DFT results

formula & symmetry & theory & mean atomic volume [Å³/atom] \\
\hline
Zr$_{3}$MnGa$_{3}$Ge$_{2}$ & P$\bar{6}$2m & DFT (r2SCAN) & 17.1 \\